First-principles data

Within LDA, β-SnTe ((001) plane strained biaxially by -1%) is found to have a ΔE vs. the undeformed cell of 2.899 meV atom⁻¹ and a mean biaxial stress (tension positive) of -1.548 GPa.
Within PET-OMat-S (machine-learned potential), L11 PtPd ((0001) plane strained biaxially by -2%) is found to have a ΔE vs. the undeformed cell of 13.35 meV atom⁻¹ and a mean biaxial stress (tension positive) of -7.325 GPa.